Simulation summary

bismuth indate (Pna21, no. 33) ((001)-plane biaxial strain: +2.4%) was studied in DD-r2SCANH, where its calculated Eg equals 4.6 eV.

Within DFT (PBEsol), CdBe4SSe4 (I-4m2, no. 119) is found to have a cell volume per atom of 18 A^3/atom.